First-principles data

RP-type layered perovskite Ba5Sn4O13, stress-free, space group I4/mmm, the ideal Ruddlesden-Popper cell's axes a ≤ b, single domain at 0 K and fixed strain by r²SCAN+rVV10 with PBEsol's Born charges and ε∞ → static dielectric constant ε0 in the a direction 18.4, static permittivity εb 18.4, static dielectric tensor component εcc 15.6